Relaxed structures from a DFT study of interstitial Cr in Ge4SeS3 (P-1)

They can include metastable forms and reference structures, such as a clean host or a free molecule. Learned potentials proposed many of the starting structures, and made any amorphous part.

A periodic cell (CrGe72S54Se18, charge +3, atomic moments summing to 2.6 μB), relaxed in r2SCAN+rVV10:
145
Lattice="6.8548 8.5378 -10.6638 6.9353 8.5062 10.6651 10.3842 -8.4173 -10.6642" pbc="T T T"
Se 17.759 0.803 -17.672
Ge 14.525 1.182 -17.272
Ge 18.918 4.721 -14.712
Ge 14.259 -0.916 -14.574
Ge 16.474 1.851 -14.58
Ge 13.077 4.738 -14.592
S 16.63 -0.549 -14.299
Se 13.218 2.215 -14.349
S 15.458 5.101 -14.312
S 18.397 5.103 -12.285
S 11.457 -3.42 -12.222
S 13.772 -0.596 -12.211
S 10.319 2.229 -12.181
S 16.086 2.286 -12.224
S 12.621 5.046 -12.219
Ge 18.486 7.399 -12.142
Ge 15.945 4.698 -11.966
Ge 11.373 -0.987 -11.93
Ge 13.708 1.828 -11.869
Ge 10.224 4.656 -11.933
Ge 12.578 7.459 -11.865
Cr 19.951 8.522 -10.406
Ge 10.506 -7.297 -9.512
Ge 15.047 -1.621 -9.471
Ge 19.65 3.996 -9.505
Ge 12.822 -4.518 -9.38
Ge 9.319 -1.697 -9.405
Ge 11.637 1.139 -9.366
Ge 17.42 1.149 -9.369
Ge 8.166 3.945 -9.404
Ge 13.932 3.988 -9.405
Ge 10.485 6.782 -9.368
Ge 16.275 6.832 -9.325
Ge 22.215 6.685 -9.219
S 10.417 -4.922 -9.088
S 12.702 -2.085 -9.102
S 9.249 0.717 -9.061
S 15.018 0.766 -9.079
S 11.553 3.564 -9.069
S 17.308 3.589 -9.097
S 8.101 6.367 -9.065
S 13.913 6.418 -9.052
S 10.322 9.209 -9.089
S 19.743 6.536 -9.047
S 21.841 9.135 -9.044
S 16.084 9.286 -8.979
Ge 18.326 9.818 -9.046
S 7.574 -4.988 -6.98
S 6.402 0.661 -6.998
S 12.16 0.717 -6.998
Se 20.163 3.705 -7.004
S 11.018 6.37 -7.006
S 16.797 6.39 -6.98
Se 9.807 -2.101 -6.909
Se 8.629 3.57 -6.918
Se 14.424 3.598 -6.909
S 5.288 6.284 -6.895
Se 13.157 9.257 -6.921
Ge 12.296 -1.685 -6.761
Ge 9.962 -4.636 -6.698
Ge 6.535 -1.731 -6.692
Ge 8.769 1.037 -6.693
Ge 14.524 1.083 -6.731
Ge 5.377 3.864 -6.696
Ge 11.145 3.967 -6.708
Ge 16.945 3.971 -6.713
Ge 7.663 6.703 -6.688
Ge 13.373 6.735 -6.682
Se 18.928 9.335 -6.718
Ge 9.884 9.617 -6.725
Ge 19.125 6.79 -6.616
Ge 15.616 9.717 -6.562
Ge 14.527 -1.264 -4.592
Ge 16.637 1.875 -4.026
Ge 14.28 13.19 -3.967
Ge 8.434 -1.039 -3.911
Ge 5.064 1.833 -3.942
Ge 10.76 1.933 -3.89
Ge 7.283 4.615 -3.929
Ge 13.052 4.688 -3.883
Ge 18.818 4.693 -3.914
Ge 9.674 7.528 -3.944
Ge 15.422 7.573 -3.922
Ge 11.894 10.241 -3.947
Ge 17.638 10.344 -3.873
S 10.924 13.385 -3.789
Se 5.26 -0.69 -3.694
Se 10.991 -0.62 -3.745
Se 4.007 4.973 -3.706
Se 9.794 5.004 -3.717
Se 15.559 5.036 -3.714
Se 8.597 10.646 -3.712
Se 14.394 10.664 -3.706
S 7.43 2.212 -3.643
S 13.178 2.226 -3.631
S 18.963 2.292 -3.638
S 12.049 7.832 -3.623
S 17.79 7.931 -3.618
S 16.649 13.564 -3.646
S 14.049 -0.781 -1.752
S 2.311 -0.67 -1.589
S 4.566 2.166 -1.563
S 16.08 2.207 -1.606
S 6.878 5.024 -1.566
S 9.166 7.847 -1.564
S 11.495 10.674 -1.584
S 13.78 13.51 -1.604
S 8.114 -0.619 -1.549
Ge 13.848 1.652 -1.507
S 10.31 2.219 -1.548
S 12.647 5.014 -1.532
S 14.942 7.863 -1.549
Ge 11.395 13.121 -1.384
Ge 2.197 1.735 -1.279
Ge 7.929 1.806 -1.288
Ge 6.776 7.448 -1.287
Ge 12.557 7.458 -1.258
Ge 13.711 15.918 -1.295
Ge 4.5 4.584 -1.229
Ge 10.248 4.634 -1.23
Ge 16.019 4.688 -1.234
Ge 9.133 10.25 -1.223
Ge 14.878 10.283 -1.198
Ge 5.839 1.135 1.232
Ge 10.444 6.831 1.243
Ge 13.966 3.923 1.338
Ge 8.172 3.957 1.341
Ge 12.808 9.595 1.308
S 5.784 3.546 1.614
S 13.873 6.325 1.605
S 8.073 6.382 1.606
S 10.406 9.244 1.597
S 12.719 12.016 1.594
S 11.529 3.583 1.699
S 2.921 3.481 3.654
S 8.654 3.576 3.73
Se 5.229 6.329 3.748
Se 10.95 6.455 3.748
S 7.549 9.2 3.663
Ge 5.307 3.768 3.99
Ge 7.761 6.794 3.978
Ge 9.91 9.593 3.967
Ge 11.011 3.956 4.112
Ge 9.68 7.43 6.708
Se 6.502 7.772 6.844

A periodic cell (CrGe32S24Se8, charge +3, atomic moments summing to 2.6 μB), relaxed in r2SCAN+rVV10:
65
Lattice="2.3529 -11.3034 -0.0003 -11.5463 -0.0593 -0.0006 -3.515 2.8268 -10.6645" pbc="T T T"
Ge -6.811 -7.478 -9.445
Ge -7.966 -1.856 -9.4
Ge -2.294 -1.768 -9.414
Ge -11.445 0.956 -9.371
Ge -4.507 -4.616 -9.295
Ge -5.63 0.963 -9.346
Ge -1.166 -7.294 -9.223
Ge -10.462 -4.58 -9.176
S -9.172 -7.934 -9.134
S -3.4 -7.863 -9.081
S -6.928 -5.066 -9.076
S -10.397 -2.274 -9.078
S -4.663 -2.2 -9.072
S -13.85 0.626 -9.089
S -8.028 0.564 -9.098
S -12.89 -4.908 -8.909
Se -6.301 -7.882 -6.968
S -9.783 -5.105 -7.049
S -10.904 0.568 -7.024
S -5.136 0.613 -6.992
Se -0.54 -7.759 -6.937
S -4.158 -5.001 -6.889
Se -7.525 -2.218 -6.908
Se -1.822 -2.011 -6.879
Ge -9.549 -7.522 -6.799
Ge -3.838 -7.41 -6.656
Ge -7.367 -4.73 -6.731
Ge -5.01 -1.796 -6.69
Ge -8.502 0.897 -6.737
Ge -2.76 0.963 -6.726
Ge -10.837 -1.814 -6.648
Ge -1.977 -4.411 -6.046
Ge -9.784 -9.6 -4.104
Ge -7.645 -6.882 -4.064
Ge -4.017 -9.598 -4.045
Ge -5.416 -3.9 -3.981
Ge -8.746 -1.272 -4.029
Ge -3.082 -1.019 -4
S -7.393 -9.302 -3.853
Ge -1.974 -6.775 -3.92
Ge -11.043 -3.855 -3.937
Se -11.017 -6.385 -3.829
S -2.984 -3.481 -3.751
Se -12.09 -0.773 -3.752
Se -5.199 -6.43 -3.723
Se -6.265 -0.811 -3.74
S -1.684 -9.153 -3.607
S -8.655 -3.651 -3.58
S -4.555 -9.244 -1.65
S 1.265 -9.045 -1.657
Ge -6.805 -9.773 -1.636
S -8.168 -6.497 -1.608
S -2.347 -6.326 -1.568
S -5.735 -3.588 -1.583
S -0.031 -3.478 -1.582
S -9.179 -0.781 -1.63
S -3.406 -0.711 -1.597
Ge 0.913 -6.603 -1.383
Ge -2.418 -3.899 -1.324
Ge -11.604 -1.114 -1.256
Ge -1.169 -9.635 -1.223
Ge -4.721 -6.796 -1.232
Ge -8.095 -3.978 -1.191
Ge -5.79 -1.155 -1.22
Cr -8.418 -8.475 -0.266

A periodic cell (CrGe72S54Se18, charge +3, atomic moments summing to 2.6 μB), relaxed in r2SCAN+rVV10:
145
Lattice="6.8548 8.5378 -10.6638 6.9353 8.5062 10.6651 10.3842 -8.4173 -10.6642" pbc="T T T"
Se 17.813 0.826 -17.601
Ge 14.607 1.137 -17.442
Ge 14.243 -0.893 -14.628
Ge 16.472 1.883 -14.609
Ge 13.08 4.761 -14.605
Ge 18.855 4.796 -14.631
Se 14.363 -3.417 -14.391
Se 13.203 2.237 -14.411
Se 18.977 2.283 -14.383
S 16.612 -0.525 -14.325
S 15.434 5.15 -14.333
S 21.237 5.096 -14.334
S 13.738 -0.573 -12.268
S 12.577 5.068 -12.26
S 18.357 5.158 -12.26
S 11.423 -3.405 -12.244
S 10.306 2.259 -12.223
S 16.065 2.303 -12.248
Ge 11.356 -0.968 -11.967
Ge 10.208 4.666 -11.982
Ge 15.957 4.72 -11.969
Ge 13.692 1.85 -11.914
Ge 12.519 7.493 -11.888
Ge 18.314 7.556 -11.927
Ge 10.496 -7.337 -9.418
Ge 12.777 -4.496 -9.391
Ge 9.335 -1.682 -9.424
Ge 15.053 -1.632 -9.447
Ge 11.642 1.142 -9.387
Ge 17.393 1.195 -9.388
Ge 8.122 3.982 -9.43
Ge 13.902 4.008 -9.448
Ge 19.65 4.075 -9.448
Ge 10.456 6.8 -9.372
Ge 16.252 6.808 -9.362
Ge 22.017 6.841 -9.364
S 10.373 -4.911 -9.09
S 12.674 -2.074 -9.121
S 9.245 0.726 -9.09
S 15.002 0.788 -9.106
S 11.523 3.571 -9.129
S 17.281 3.621 -9.114
S 8.067 6.4 -9.078
S 13.868 6.439 -9.084
S 19.611 6.508 -9.095
S 10.346 9.223 -9.107
S 16.137 9.29 -9.051
S 21.916 9.258 -9.118
S 7.536 -4.967 -7.025
S 6.392 0.707 -7.022
S 12.153 0.729 -7.03
Se 8.611 3.583 -6.957
Se 14.38 3.623 -6.96
Se 20.131 3.713 -6.954
S 5.205 6.362 -7.013
S 10.99 6.378 -7.031
S 16.753 6.417 -7.015
Se 9.774 -2.056 -6.941
Se 15.525 -2.018 -6.942
Se 13.199 9.264 -6.947
Se 18.997 9.331 -6.914
Ge 12.299 -1.677 -6.755
Ge 11.126 3.969 -6.774
Ge 9.947 -4.571 -6.739
Ge 8.763 1.062 -6.732
Ge 14.529 1.092 -6.746
Ge 5.33 3.958 -6.733
Ge 16.892 4.002 -6.746
Ge 7.575 6.717 -6.713
Ge 13.353 6.74 -6.728
Ge 19.121 6.747 -6.737
Ge 9.932 9.65 -6.734
Ge 6.469 -1.666 -6.646
Ge 15.663 9.717 -6.625
Ge 14.296 -1.072 -4.073
Ge 10.878 1.877 -4.057
Ge 16.686 1.878 -4.089
Ge 7.22 4.625 -3.954
Ge 13.076 4.619 -4.048
Ge 18.807 4.697 -3.95
Ge 9.647 7.606 -3.967
Ge 15.381 7.595 -3.969
Ge 14.153 13.204 -3.997
Ge 8.431 -0.977 -3.944
Ge 5.115 1.872 -3.943
S 13.275 2.193 -3.857
Ge 11.878 10.252 -3.929
Ge 17.63 10.349 -3.9
Se 9.727 5.068 -3.842
S 16.57 13.613 -3.752
Se 5.208 -0.649 -3.718
Se 10.956 -0.612 -3.74
S 19.011 2.291 -3.67
Se 15.537 5.059 -3.741
S 17.755 7.954 -3.668
Se 14.373 10.683 -3.711
S 7.484 2.23 -3.577
S 12.03 7.848 -3.582
S 13.878 -0.603 -1.657
Ge 13.887 1.7 -1.65
S 16.136 2.201 -1.684
S 2.305 -0.661 -1.604
S 8.055 -0.598 -1.558
S 4.587 2.189 -1.583
S 10.421 2.344 -1.62
S 12.531 4.968 -1.604
S 6.856 5.066 -1.585
S 9.131 7.877 -1.601
S 14.918 7.886 -1.583
S 11.47 10.696 -1.565
S 13.777 13.527 -1.623
Ge 10.072 4.792 -1.388
Ge 2.204 1.761 -1.299
Ge 16.008 4.654 -1.262
Ge 6.737 7.49 -1.307
Ge 11.389 13.118 -1.296
Ge 13.723 15.946 -1.26
Ge 7.932 1.782 -1.214
Ge 4.485 4.613 -1.243
Ge 12.567 7.514 -1.217
Ge 9.089 10.294 -1.234
Ge 14.863 10.322 -1.216
Cr 12.299 2.989 -0.24
Ge 5.845 1.157 1.231
Ge 10.42 6.822 1.294
Ge 12.762 9.642 1.289
Ge 8.174 3.978 1.392
Ge 11.507 1.32 1.485
Ge 13.784 4.075 1.511
S 5.772 3.56 1.612
S 8.053 6.391 1.592
S 13.842 6.376 1.598
S 10.385 9.255 1.607
S 12.683 12.05 1.555
S 11.364 3.761 1.779
S 2.887 3.511 3.631
S 7.525 9.212 3.651
S 8.551 3.581 3.801
Se 10.878 6.564 3.822
Ge 5.254 3.874 3.975
Ge 7.648 6.81 3.954
Ge 9.889 9.595 3.974
Ge 10.736 4.162 4.667
Ge 9.622 7.542 6.683
Se 6.406 7.778 6.894

A periodic cell (CrGe32S24Se8, charge +1, atomic moments summing to 3.9 μB), relaxed in r2SCAN+rVV10:
65
Lattice="2.3529 -11.3034 -0.0003 -11.5463 -0.0593 -0.0006 -3.515 2.8268 -10.6645" pbc="T T T"
Cr -7.643 2.608 -10.31
Ge -1.058 -7.409 -9.431
Ge -10.329 -4.638 -9.353
Ge -8.035 -1.832 -9.442
Ge -2.239 -1.777 -9.439
Ge -4.557 -4.652 -9.35
Ge -11.428 1.029 -9.346
Ge -7.039 -7.295 -9.211
Ge -5.51 0.879 -9.222
S -12.722 -5.063 -9.066
S -10.409 -2.212 -9.088
S -4.62 -2.228 -9.087
S -13.817 0.585 -9.071
S -3.405 -7.966 -8.952
S -9.3 -7.843 -8.996
S -6.989 -4.96 -8.994
S -7.974 0.603 -8.967
S -9.841 -5.005 -6.964
S -4.018 -5.032 -6.991
S -10.923 0.604 -6.993
Se -0.615 -7.795 -6.922
Se -7.533 -2.124 -6.933
Se -1.738 -2.15 -6.931
S -5.066 0.548 -6.9
Se -6.421 -7.757 -6.803
Ge -1.631 -4.682 -6.683
Ge -4.991 -1.864 -6.698
Ge -10.758 -1.806 -6.707
Ge -2.702 0.99 -6.68
Ge -9.697 -7.397 -6.594
Ge -3.908 -7.401 -6.565
Ge -7.482 -4.628 -6.593
Ge -8.592 1.017 -6.585
Ge -2.961 -1.224 -4.236
Ge -9.923 -9.562 -3.965
Ge -11.096 -3.913 -3.968
Ge -5.304 -3.891 -3.981
Ge -8.881 -1.131 -3.981
Ge -4.181 -9.509 -3.949
Ge -7.72 -6.772 -3.93
Ge -1.948 -6.734 -3.937
Se -12.062 -0.79 -3.796
Se -6.367 -0.739 -3.816
S -7.557 -9.178 -3.661
S -1.803 -9.144 -3.717
Se -10.974 -6.438 -3.725
Se -5.198 -6.404 -3.716
S -2.907 -3.588 -3.727
S -8.718 -3.533 -3.672
S -3.431 -0.707 -1.844
S -4.641 -9.183 -1.569
S 1.155 -9.165 -1.586
S -8.093 -6.355 -1.557
S -2.322 -6.334 -1.563
S -5.791 -3.535 -1.606
S -0.022 -3.506 -1.601
S -9.26 -0.696 -1.601
Ge -1.233 -9.52 -1.399
Ge -5.933 -1.145 -1.37
Ge -7.037 -9.589 -1.309
Ge -8.193 -3.934 -1.31
Ge -2.421 -3.885 -1.34
Ge -11.652 -1.145 -1.285
Ge -10.464 -6.805 -1.23
Ge -4.695 -6.766 -1.23

A periodic cell (CrGe72S54Se18, charge +1, atomic moments summing to 3.9 μB), relaxed in r2SCAN+rVV10:
145
Lattice="6.8548 8.5378 -10.6638 6.9353 8.5062 10.6651 10.3842 -8.4173 -10.6642" pbc="T T T"
Ge 14.518 1.197 -17.246
Ge 18.869 4.752 -14.651
Ge 14.262 -0.917 -14.584
Ge 16.479 1.855 -14.58
Ge 13.086 4.739 -14.596
Se 13.22 2.217 -14.351
S 21.262 5.053 -14.392
S 16.63 -0.547 -14.297
S 15.458 5.101 -14.309
S 18.387 5.088 -12.276
S 11.48 -3.417 -12.218
S 13.771 -0.593 -12.226
S 10.315 2.237 -12.192
S 16.089 2.271 -12.216
S 12.607 5.06 -12.233
Ge 15.988 4.688 -11.959
Ge 18.235 7.482 -12.03
Ge 11.379 -0.993 -11.93
Ge 13.716 1.825 -11.868
Ge 10.215 4.662 -11.94
Ge 12.552 7.478 -11.883
Cr 20.055 8.412 -10.301
Ge 10.532 -7.341 -9.424
Ge 12.816 -4.529 -9.36
Ge 9.313 -1.7 -9.411
Ge 15.075 -1.649 -9.422
Ge 17.422 1.158 -9.359
Ge 8.152 3.954 -9.396
Ge 13.926 3.991 -9.409
Ge 19.691 3.981 -9.418
Ge 11.654 1.12 -9.349
Ge 10.475 6.779 -9.349
Ge 16.256 6.841 -9.337
Ge 22.196 6.696 -9.194
S 10.421 -4.938 -9.057
S 12.708 -2.106 -9.094
S 15.032 0.766 -9.061
S 11.558 3.544 -9.066
S 17.324 3.587 -9.076
S 13.884 6.421 -9.052
S 10.34 9.196 -9.07
S 9.262 0.716 -9.047
S 8.09 6.37 -9.029
S 21.954 9.16 -8.957
S 16.058 9.285 -9.001
S 19.737 6.418 -8.937
S 7.554 -4.968 -6.984
S 6.401 0.669 -6.999
S 12.174 0.706 -6.998
S 11.017 6.362 -6.995
S 16.77 6.409 -6.982
Se 9.803 -2.091 -6.93
Se 8.641 3.568 -6.915
Se 14.415 3.608 -6.926
S 5.293 6.277 -6.863
Se 7.441 9.218 -6.931
Se 13.17 9.26 -6.911
Se 18.929 9.336 -6.789
Ge 9.936 -4.615 -6.689
Ge 6.537 -1.729 -6.7
Ge 12.312 -1.701 -6.734
Ge 8.767 1.04 -6.685
Ge 14.538 1.084 -6.701
Ge 5.394 3.858 -6.674
Ge 11.153 3.96 -6.704
Ge 16.923 3.994 -6.707
Ge 13.375 6.736 -6.679
Ge 9.943 9.618 -6.698
Ge 7.664 6.695 -6.647
Ge 19.1 6.801 -6.569
Ge 15.643 9.704 -6.606
Ge 14.358 -1.116 -4.232
Ge 8.445 -1.033 -3.951
Ge 10.787 1.912 -3.974
Ge 16.617 1.908 -3.98
Ge 14.256 13.209 -3.956
Ge 5.054 1.843 -3.938
Ge 7.28 4.62 -3.925
Ge 13.037 4.692 -3.942
Ge 18.818 4.693 -3.918
Ge 9.663 7.536 -3.944
Ge 15.421 7.565 -3.929
Ge 11.875 10.294 -3.921
Ge 17.639 10.343 -3.89
Se 10.957 -0.621 -3.813
Se 5.206 -0.677 -3.7
S 13.164 2.279 -3.742
S 18.974 2.288 -3.656
Se 4.008 4.974 -3.706
Se 9.79 5.009 -3.719
Se 15.553 5.038 -3.714
Se 8.607 10.655 -3.721
Se 14.382 10.686 -3.7
S 7.424 2.216 -3.645
S 12.029 7.887 -3.627
S 17.786 7.933 -3.617
S 16.624 13.578 -3.636
S 13.879 -0.604 -1.845
S 2.269 -0.648 -1.573
S 8.072 -0.614 -1.571
S 4.557 2.173 -1.574
S 10.336 2.199 -1.589
S 16.121 2.22 -1.61
S 6.878 5.033 -1.561
S 12.645 5.048 -1.559
S 9.163 7.857 -1.578
S 14.932 7.877 -1.567
S 11.47 10.731 -1.562
S 13.758 13.537 -1.596
Ge 13.739 1.869 -1.43
Ge 2.169 1.769 -1.299
Ge 7.95 1.804 -1.295
Ge 6.775 7.455 -1.281
Ge 12.542 7.474 -1.274
Ge 11.363 13.164 -1.345
Ge 13.675 15.956 -1.285
Ge 4.504 4.592 -1.223
Ge 10.273 4.617 -1.24
Ge 16.049 4.644 -1.234
Ge 9.105 10.275 -1.234
Ge 14.877 10.294 -1.21
Ge 5.85 1.12 1.254
Ge 8.181 3.944 1.327
Ge 13.953 3.941 1.326
Ge 10.459 6.81 1.26
Ge 12.807 9.602 1.313
Ge 11.468 1.287 1.473
S 5.794 3.537 1.609
S 13.868 6.348 1.593
S 8.086 6.365 1.587
S 10.419 9.224 1.621
S 12.716 12.023 1.607
S 11.522 3.619 1.686
S 2.942 3.481 3.665
S 8.667 3.564 3.713
Se 5.197 6.362 3.737
S 7.553 9.18 3.664
Se 9.802 12.064 3.736
Se 10.947 6.451 3.76
Ge 5.313 3.832 3.977
Ge 7.709 6.773 3.955
Ge 9.917 9.54 3.993
Ge 11.024 3.945 4.076
Ge 9.635 7.446 6.729
Se 6.427 7.793 6.875

A periodic cell (CrGe32S24Se8, charge +1, atomic moments summing to 3.9 μB), relaxed in r2SCAN+rVV10:
65
Lattice="2.3529 -11.3034 -0.0003 -11.5463 -0.0593 -0.0006 -3.515 2.8268 -10.6645" pbc="T T T"
Ge -1.106 -7.338 -9.59
Ge -6.936 -7.35 -9.474
Ge -5.735 1.045 -9.513
Ge -4.607 -4.544 -9.393
Ge -8.012 -1.794 -9.39
Ge -2.196 -1.84 -9.398
Ge -11.361 0.983 -9.363
Ge -10.294 -4.65 -9.329
S -3.495 -7.811 -9.178
S -12.7 -5.023 -9.054
S -13.744 0.529 -9.146
S -8.079 0.639 -9.073
S -9.238 -7.892 -9.047
S -6.976 -4.947 -9.029
S -10.386 -2.232 -9.043
S -4.609 -2.163 -9.042
Se -0.507 -7.843 -7.076
S -5.025 0.601 -7.122
Se -6.418 -7.784 -6.967
S -9.782 -5.045 -6.959
S -4.032 -4.97 -7.013
S -10.867 0.594 -6.985
Se -1.718 -2.164 -6.886
Se -7.51 -2.12 -6.887
Ge -4.026 -7.287 -6.849
Ge -2.581 0.898 -6.809
Ge -9.573 -7.436 -6.662
Ge -1.616 -4.696 -6.675
Ge -10.74 -1.817 -6.668
Ge -4.989 -1.788 -6.656
Ge -8.497 0.981 -6.695
Ge -7.411 -4.648 -6.633
Cr -2.401 -8.795 -5.66
Ge -9.925 -9.561 -3.896
Ge -7.714 -6.766 -3.903
Ge -11.087 -3.917 -3.943
Ge -5.324 -3.85 -3.934
Ge -8.847 -1.132 -3.921
Ge -3.065 -1.08 -3.891
Ge -4.236 -9.52 -3.81
Ge -1.953 -6.722 -3.803
Se -10.97 -6.452 -3.699
Se -5.189 -6.38 -3.706
Se -12.099 -0.777 -3.702
Se -6.333 -0.722 -3.696
S -7.557 -9.17 -3.618
S -8.713 -3.536 -3.624
S -2.948 -3.49 -3.631
S -1.841 -9.112 -3.363
S -5.788 -3.527 -1.559
S -0.014 -3.53 -1.569
S -9.222 -0.693 -1.553
S 1.224 -9.164 -1.491
S -8.081 -6.342 -1.539
S -3.435 -0.734 -1.495
S -4.699 -9.123 -1.448
S -2.361 -6.266 -1.447
Ge -8.181 -3.92 -1.271
Ge -2.421 -3.853 -1.267
Ge -7.066 -9.576 -1.248
Ge -10.452 -6.787 -1.21
Ge -4.756 -6.691 -1.186
Ge -11.577 -1.179 -1.233
Ge -5.836 -1.118 -1.206
Ge -1.087 -9.671 -0.913

A periodic cell (CrGe32S24Se8, charge +3, net moment 3 μB), relaxed in HSE06:
65
Lattice="2.3529 -11.3034 -0.0003 -11.5463 -0.0593 -0.0006 -3.515 2.8268 -10.6645" pbc="T T T"
Cr -5.413 -8.566 -10.39
Ge -1.146 -7.353 -9.489
Ge -8.12 -1.773 -9.514
Ge -10.358 -4.631 -9.35
Ge -2.269 -1.768 -9.435
Ge -11.439 1.029 -9.35
Ge -4.565 -4.669 -9.328
Ge -5.527 0.879 -9.22
Ge -7.074 -7.27 -9.053
S -12.764 -5.034 -9.057
S -10.455 -2.196 -9.082
S -4.628 -2.242 -9.108
S -13.824 0.588 -9.08
S -3.543 -7.989 -8.982
S -9.304 -7.824 -8.995
S -7.012 -4.97 -8.986
S -7.994 0.747 -9.037
Se -0.687 -7.81 -6.969
S -9.886 -4.981 -6.965
S -4.038 -5.032 -6.979
Se -7.565 -2.06 -6.995
S -10.932 0.608 -7.009
Se -1.721 -2.181 -6.896
S -5.088 0.548 -6.918
Ge -5.027 -1.864 -6.756
Se -6.495 -7.727 -6.719
Ge -1.639 -4.741 -6.673
Ge -10.722 -1.795 -6.7
Ge -2.724 0.99 -6.725
Ge -9.768 -7.375 -6.597
Ge -3.972 -7.382 -6.555
Ge -7.54 -4.567 -6.592
Ge -8.618 1.034 -6.62
Ge -2.777 -1.371 -4.478
Ge -9.904 -9.575 -3.981
Ge -11.086 -3.896 -3.971
Ge -5.229 -3.903 -4.019
Ge -4.173 -9.495 -3.868
Ge -7.752 -6.732 -3.881
Ge -1.93 -6.735 -3.887
Ge -8.858 -1.122 -3.944
Se -11.97 -0.798 -3.789
Se -10.969 -6.431 -3.733
Se -5.211 -6.396 -3.687
S -2.831 -3.678 -3.738
S -8.708 -3.514 -3.677
Se -6.305 -0.729 -3.74
S -1.772 -9.187 -3.607
S -7.582 -9.137 -3.598
S -3.246 -0.863 -1.711
S 1.106 -9.159 -1.572
S -5.774 -3.527 -1.604
S 0.033 -3.533 -1.588
S -9.209 -0.698 -1.593
Ge -1.118 -9.736 -1.489
S -4.659 -9.167 -1.549
S -2.294 -6.376 -1.542
S -8.136 -6.312 -1.533
Ge -5.669 -1.234 -1.482
Ge -7.023 -9.594 -1.275
Ge -8.236 -3.889 -1.323
Ge -2.36 -3.919 -1.335
Ge -11.592 -1.181 -1.27
Ge -4.67 -6.767 -1.219
Ge 1.035 -6.682 -1.238

A periodic cell (CrGe32S24Se8, charge +2, net moment 4 μB), relaxed in HSE06 with forces of up to 0.12 eV/Å left:
65
Lattice="2.3529 -11.3034 -0.0003 -11.5463 -0.0593 -0.0006 -3.515 2.8268 -10.6645" pbc="T T T"
Ge -1.479 -7.419 -10.116
Ge -10.445 -4.143 -10.123
Ge -7.948 -1.773 -9.372
Ge -2.282 -1.726 -9.364
Ge -6.796 -7.41 -9.336
Ge -4.542 -4.592 -9.309
Ge -11.456 0.972 -9.308
Ge -5.649 0.97 -9.32
S -10.377 -2.034 -9.172
S -3.544 -7.912 -9.14
S -12.756 -4.978 -9.138
S -13.842 0.628 -9.059
S -6.916 -5.015 -9.033
S -4.647 -2.173 -9.033
S -8.021 0.612 -9.046
S -9.089 -7.958 -8.779
Cr -10.89 -6.416 -8.812
S -4.004 -5.007 -6.984
S -10.868 0.535 -6.971
S -5.121 0.664 -6.973
Se -6.251 -7.842 -6.877
Se -0.507 -7.717 -6.913
S -9.743 -5.131 -6.927
Se -7.542 -2.188 -6.886
Se -1.755 -2.081 -6.899
Ge -3.751 -7.392 -6.707
Ge -7.395 -4.734 -6.67
Ge -1.635 -4.609 -6.735
Ge -10.775 -1.859 -6.71
Ge -5.015 -1.748 -6.664
Ge -8.491 0.918 -6.684
Ge -2.736 1.049 -6.705
Ge -9.667 -7.383 -6.216
Ge -4.056 -9.564 -3.988
Ge -7.546 -6.862 -3.976
Ge -5.286 -3.871 -3.951
Ge -8.776 -1.197 -3.999
Ge -3.074 -1.112 -3.95
Ge -9.831 -9.624 -3.938
Ge -1.866 -6.785 -3.926
Ge -11.027 -3.937 -3.932
Se -5.094 -6.428 -3.681
Se -12.071 -0.815 -3.724
Se -6.288 -0.776 -3.715
S -7.471 -9.242 -3.639
S -1.704 -9.175 -3.619
Se -10.899 -6.459 -3.59
S -8.656 -3.588 -3.616
S -2.917 -3.506 -3.634
S -4.545 -9.229 -1.586
S -5.747 -3.54 -1.586
S -9.187 -0.758 -1.589
S -3.436 -0.695 -1.578
S 1.153 -9.163 -1.5
S -8.063 -6.312 -1.499
S -2.283 -6.328 -1.54
S -0.001 -3.506 -1.548
Ge -6.894 -9.676 -1.348
Ge -1.308 -9.614 -1.262
Ge -2.423 -3.885 -1.281
Ge -8.131 -3.798 -1.261
Ge -11.541 -1.196 -1.292
Ge -4.596 -6.833 -1.24
Ge -5.793 -1.136 -1.206
Ge 1.097 -6.723 -1.064

A periodic cell (CrGe32S24Se8, charge +1, net moment 5 μB), relaxed in HSE06:
65
Lattice="2.3529 -11.3034 -0.0003 -11.5463 -0.0593 -0.0006 -3.515 2.8268 -10.6645" pbc="T T T"
Ge -5.856 1.171 -9.721
Ge -1.111 -7.378 -9.455
Ge -13.731 -1.873 -9.477
Ge -8.044 -1.774 -9.454
Ge -6.905 -7.389 -9.424
Ge -4.519 -4.658 -9.402
Ge -10.304 -4.64 -9.394
Ge -11.412 1.021 -9.423
S -3.507 -7.766 -9.161
S -4.577 -2.249 -9.229
S -13.775 0.562 -9.238
S -8.169 0.66 -9.173
S -9.258 -7.865 -9.105
S -12.694 -5.031 -9.108
S -6.924 -4.983 -9.096
S -10.408 -2.222 -9.123
S -5.081 0.594 -7.315
S -9.775 -5.028 -7.051
S -10.93 0.606 -7.065
Se -6.395 -7.774 -6.955
Se -0.616 -7.78 -6.976
S -3.994 -5.012 -7.047
Se -7.524 -2.101 -6.971
Se -1.758 -2.118 -6.962
Ge -4.989 -1.793 -6.896
Ge -2.693 1.013 -6.905
Ge -3.879 -7.413 -6.773
Ge -10.781 -1.792 -6.768
Ge -8.57 1.004 -6.783
Ge -9.646 -7.427 -6.748
Ge -7.407 -4.639 -6.74
Ge -1.623 -4.65 -6.749
Cr -4.529 0.299 -5.001
Ge -9.962 -9.555 -3.958
Ge -7.729 -6.753 -3.994
Ge -1.936 -6.717 -4.001
Ge -11.06 -3.923 -4.016
Ge -5.308 -3.814 -3.976
Ge -8.906 -1.139 -3.994
Ge -4.352 -9.401 -3.819
Se -10.957 -6.454 -3.782
Se -5.202 -6.348 -3.777
Ge -2.9 -1.236 -3.803
S -7.6 -9.158 -3.667
S -8.695 -3.526 -3.69
Se -12.054 -0.798 -3.699
S -2.895 -3.546 -3.634
Se -6.439 -0.664 -3.582
S -1.917 -9.091 -3.517
S 1.145 -9.147 -1.597
S -8.093 -6.341 -1.627
S -2.324 -6.339 -1.627
S 0.047 -3.561 -1.633
S -5.78 -3.547 -1.61
S -9.246 -0.679 -1.622
S -4.746 -9.089 -1.502
S -3.431 -0.704 -1.495
Ge -7.123 -9.557 -1.298
Ge -10.463 -6.777 -1.284
Ge -4.732 -6.664 -1.27
Ge -2.321 -3.964 -1.268
Ge -8.181 -3.927 -1.334
Ge -1.196 -9.563 -1.161
Ge -11.544 -1.217 -1.2
Ge -5.817 -1.172 -1.096
